Calculated properties

Q: What does HSE06 hybrid DFT give for interstitial oxygen near the interface between amorphous SiO2 and the underlying amorphous InGaZnO4 (3.2 Å into the amorphous InGaZnO4 from interface 2, bonded to 2 In + 1 O at charge +1, bonded to 3 In + 1 Zn at charge -2) (remark: one site in one model; this method missed its lab check)?
A: The isotropic hyperfine coupling constant A_iso of the 17O nucleus with the most spin density, charge state -1 is -49.1 MHz.